Computed values

compound & case & method & remark & result \\
\hline
α-cristobalite SiO2(101) with 4.9 single silanols per nm² & C atom (in C6H18ClSb2Si2; bonded to 3 H and Si; one of 6 alike) of the adsorbed product of the step O-SbCl2* + Sb(SiMe3)3 → O-SbCl(Sb(SiMe3)2)* + SiMe3Cl (earlier: SbCl3 binds at O-H and loses Cl as HCl), coverage 0.61 per nm² & PBEsol ΔSCF on r2SCAN+rVV10 geometries & its lab check passed, but had no case like this; the product may have lower forms; less sure, as electrons probably drifted into a level that the hole pulls down & C 1s binding energy (referenced to the vacuum level of the adsorbate-free surface, calibrated to one measured line) 289.57 eV \\
pristine Ag(111) & C atom (in CH3; bonded to 3 H, and to Ag of the surface) of the adsorbed product of the step AlMe3 → AlMe2* + Me*, at a coverage of 0.87/nm² & r2SCAN ΔSCF on r2SCAN+rVV10 geometries & its lab check passed, but had no case like this; the product may have lower forms & C 1s core-level binding energy (CLBE, Fermi-level reference, aligned to one measured peak) 282.58 eV \\
ZrO$_{2}$($\bar{1}$11) (monoclinic, clean surface) & C atom (bonded to 2 H, C and Ga; C-C 1.53 Å, C-Ga 2.00 Å) of intact adsorbed GaEt3, at a coverage of 0.75/nm² & HSE06 ΔSCF on r2SCAN+rVV10 geometries & its lab check passed, but had no case like this & C 1s binding energy (referenced to the vacuum level of the adsorbate-free surface, calibrated to one measured line) 288.60 eV \\
pristine Al(111) & C atom (bonded to 3 H and N; one of 6 alike) of intact adsorbed ZrCp(NMe2)3, at a coverage of 0.91/nm² & RPBE ΔSCF on r2SCAN+rVV10 geometries & its lab check passed, but had no case like this; partly dissociated, with a bond stretched by over 18%; the hole is probably overscreened in this small cell & C 1s core-level binding energy (CLBE, Fermi-level reference, aligned to one measured peak) 285.71 eV \\
F-terminated m-HfO$_{2}$($\bar{1}$11) (18.3 F nm⁻²) & C atom (bonded to 3 H and C; 1.4 Å above the adsorbate-free surface's top heavy atom) of intact adsorbed ZnEt2, at a coverage of 0.76/nm² & PBEsol ΔSCF on r2SCAN+rVV10 geometries & its lab check passed, but had no case like this; the surface is metastable, as it has a lower form; a bond of the surface opens & C 1s binding energy (referenced to the vacuum level of the adsorbate-free surface, calibrated to one measured line) 290.24 eV \\
bare CoSi2(111), ending in a Si-Co-Si trilayer & C atom (bonded to 3 C and O) of intact adsorbed tBuOH, coverage 0.91 per nm² & r2SCAN ΔSCF on r2SCAN+rVV10 geometries & its lab check passed, but had no case like this & C 1s core-level binding energy (CLBE, Fermi-level reference, aligned to one measured peak) 286.97 eV \\
bare NiSi(010), in the setting Pnma, whose b is the shortest axis & C atom (bonded to H, 2 C and Co; one of 5 alike) of intact adsorbed CoCp2, coverage 0.89 per nm² & r2SCAN ΔSCF on r2SCAN+rVV10 geometries & its lab check passed, but had no case like this; the thin slab distorts; the surface is metastable, as it has a lower form; partly dissociated, with a bond stretched by over 18%; a bond of the surface opens & C 1s core-level binding energy (CLBE, Fermi-level reference, aligned to one measured peak) 284.65 eV \\
bare diamond(100), with symmetric dimers (2×1) & C atom (in C4H12NSi; bonded to 3 H and N; one of 2 alike) of reacted SiMe3(NMe2) (split into C4H12NSi (on C) and CH3 (on C)), coverage 0.99 per nm² & PBEsol ΔSCF on r2SCAN+rVV10 geometries & its lab check passed, but had no case like this; other products may be lower & C 1s binding energy (referenced to the vacuum level of the adsorbate-free surface, calibrated to one measured line) 290.97 eV; C 1s relative binding energy (substrate line set to zero) -0.09 eV \\
Ru(0001), with a quarter layer of O in hcp hollows (2×2) & C atom (bonded to 2 H, N and C) of intact adsorbed (3-aminopropyl)triethoxysilane, coverage 0.57 per nm² & PBEsol ΔSCF on r2SCAN+rVV10 geometries & its lab check passed, but had no case like this & C 1s core-level binding energy (CLBE, Fermi-level reference, aligned to one measured peak) 285.86 eV \\
pristine Mo(110) & C atom (bonded to H, 2 C and Mo; one of 4 alike) of intact adsorbed Mo(C6H6)2, at a coverage of 0.89/nm² & RPBE ΔSCF on r2SCAN+rVV10 geometries & its lab check passed, but had no case like this; partly dissociated, with a bond stretched by over 18% & C 1s core-level binding energy (CLBE, Fermi-level reference, aligned to one measured peak) 284.02 eV \\
bare Ge(100) slab with p(2×2) dimer buckling & C atom (in C5H5; bonded to H and 2 C, and to Ge of the surface) of the adsorbed product of the step MgCp2 → Mg(C5H5)* + C5H5*, at a coverage of 0.78/nm² & PBEsol ΔSCF on r2SCAN+rVV10 geometries & its lab check passed, but had no case like this; the product may have lower forms & C 1s binding energy (referenced to the vacuum level of the adsorbate-free surface, calibrated to one measured line) 289.36 eV \\
fluorinated wurtzite ZnO(10$\bar{1}$0) with 11.9 F per nm² & C atom (bonded to 3 H and C; one of 2 alike) of intact adsorbed iPrOH, at a coverage of 0.75/nm² & HSE06 ΔSCF on r2SCAN+rVV10 geometries & its lab check passed, but had no case like this; the surface is metastable, as it has a lower form; a bond of the surface opens & C 1s binding energy (referenced to the vacuum level of the adsorbate-free surface, calibrated to one measured line) 291.19 eV \\